DFT results

Formula & Space group & Case & Functional & Remark & Result \\
\hline
VTe2 & R3m & - & vdW-DF2 & - & average DOS within approximately ±0.2 eV of the Fermi level 0.463 states/eV per atom; mean carrier speed at the Fermi energy 1.834 10⁵ m/s; spin polarization near EF -55.17 %; highest spin moment of any atom 0.906 μ_B \\
monoclinic Ni₃PdCo₄ & C2/m, No. 12 & (010) slab, film 6.3 angstroms in thickness & PBEsol & - & average DOS within approximately ±0.2 eV of the Fermi level 1.247 states/eV per atom; spin polarization near EF -69.82 %; highest spin moment of any atom 1.944 μ_B \\
ruthenium & - & - & HSEsol & - & average DOS within approximately ±0.2 eV of the Fermi level 0.642 states/eV per atom; mean carrier speed at the Fermi energy 7.975 10⁵ m/s \\
monoclinic Ti₃Se₄ & C2/m, No. 12 & (010) slab, film 8.7 angstroms in thickness & HSE06 & - & average DOS within approximately ±0.2 eV of the Fermi level 0.403 states/eV per atom \\
tetragonal ZnCrTi₂ & P4/mmm, No. 123 & (110) slab, film 10.8 angstroms in thickness & r2SCAN & - & average DOS within approximately ±0.2 eV of the Fermi level 1.196 states/eV per atom \\
cubic CrMo & Pm-3m, No. 221 & - & vdW-DF-cx & - & average DOS within approximately ±0.2 eV of the Fermi level 0.654 states/eV per atom; mean carrier speed at the Fermi energy 4.855 10⁵ m/s \\
tetragonal Zn₅Sc₄Sr & P4/mmm, No. 123 & - & PBEsol & - & average DOS within approximately ±0.2 eV of the Fermi level 0.829 states/eV per atom \\
tetragonal NiPtCo₂ & I4/mmm, No. 139 & - & PBEsol & - & average DOS within approximately ±0.2 eV of the Fermi level 1.089 states/eV per atom; mean carrier speed at the Fermi energy 3.080 10⁵ m/s; spin polarization near EF -68.19 %; isotropic shear modulus μ (Hill approximation) 114.6 GPa; Young's modulus (Voigt–Reuss–Hill average) 297.1 GPa; C11 340.0 GPa \\
tetragonal Pt₄V & I4/m, No. 87 & (110) slab, film 13.0 angstroms in thickness & r²SCAN+SOC & - & average DOS within approximately ±0.2 eV of the Fermi level 1.116 states/eV per atom \\
tetragonal Fe₂EuSi₂ & I4/mmm, No. 139 & - & PBEsol & doubtful & average DOS within approximately ±0.2 eV of the Fermi level 1.509 states/eV per atom; spin polarization near EF 65.95 %; highest spin moment of any atom 6.593 μ_B \\
monoclinic Sc₄Te₄Se & C2/m, No. 12 & - & LDA & - & average DOS within approximately ±0.2 eV of the Fermi level 0.467 states/eV per atom \\
monoclinic SnAg₄Pd & C2/m, No. 12 & (010) slab, film 4.3 angstroms in thickness & r²SCAN+SOC & doubtful & average DOS within approximately ±0.2 eV of the Fermi level 0.187 states/eV per atom \\
orthorhombic La₂Sb & Pnma, No. 62 & (010) slab, film 10.1 angstroms in thickness & PBEsol & - & average DOS within approximately ±0.2 eV of the Fermi level 1.260 states/eV per atom \\
monoclinic Ga₃InCu & P2₁/m, No. 11 & (010) slab, film 3.9 angstroms in thickness & HSE06 & doubtful & average DOS within approximately ±0.2 eV of the Fermi level 0.251 states/eV per atom \\
CoNi4Cu5 & C2/m & - & HSE06 & - & average DOS within approximately ±0.2 eV of the Fermi level 0.251 states/eV per atom; spin polarization near EF -13.28 %; highest spin moment of any atom 2.048 μ_B \\
Np2Ni2In & P4/mbm & - & rVV10 & not the ground state & average DOS within approximately ±0.2 eV of the Fermi level 2.043 states/eV per atom; spin polarization near EF 65.52 %; highest spin moment of any atom 3.433 μ_B \\
tetragonal AgAu₄Ni & P4/mmm, No. 123 & (101) slab, film 11.1 angstroms in thickness & r2SCAN & - & average DOS within approximately ±0.2 eV of the Fermi level 0.647 states/eV per atom \\
monoclinic TlRuOCl₄ & C2/m, No. 12 & two-dimensional crystal, 1 layer thick & LDA & doubtful & average DOS within approximately ±0.2 eV of the Fermi level 0.408 states/eV per atom \\
La6C2N & C2/m & (010) surface, 5.5 Å film & HSE06 & - & average DOS within approximately ±0.2 eV of the Fermi level 0.866 states/eV per atom \\
rhombohedral Ni₂Y₂Se & R-3m, No. 166 & - & BEEF-vdW & - & average DOS within approximately ±0.2 eV of the Fermi level 0.841 states/eV per atom; spin polarization near EF -9.01 %; highest spin moment of any atom 0.095 μ_B \\
AgCu2 & P-3m1 & (11-20) surface, 5.4 Å film & LDA & doubtful: the k-mesh, or the interpolation on it, may be too coarse & average DOS within approximately ±0.2 eV of the Fermi level 0.327 states/eV per atom \\
NiAs-type cobalt(II) sulfide & - & (10-10) slab, film 11.4 angstroms in thickness & rev-vdW-DF2 & - & average DOS within approximately ±0.2 eV of the Fermi level 0.864 states/eV per atom \\
LaIrPdGa2 & P4/nmm & (100) surface, 8.5 Å film & r²SCAN+SOC & - & average DOS within approximately ±0.2 eV of the Fermi level 0.577 states/eV per atom \\
LaPdGe2 & Cmcm & - & HSE06 & - & average DOS within approximately ±0.2 eV of the Fermi level 0.308 states/eV per atom \\